First-principles data

Compound	Space group	Theory	Result
AgCuMgSiS₄	I4̄	HSE06	theoretical lowest direct bandgap 3.04 eV; bandgap calculated with spin–orbit coupling (SOC) 2.91 eV; ρ_calc 3.59 g/cm3; energy relative to the most stable decomposition products 22 meV per atom
Sc₂HfTe₂	I4/mmm	r2SCAN+rVV10	formation energy per atom -0.88 eV/atom